- SrZn2AsSb (P3m1), (11-20) surface, 4.3 Å film: r2SCAN meta-GGA (remark: doubtful: it includes the strain energy of another functional's geometry) specific surface energy 0.49 J/m2
- trigonal SnSi2Ge3(11-20) slab (P3m1), 4.1 Å film, hydrogen-capped: DFT (PBE) electron affinity 3.10 eV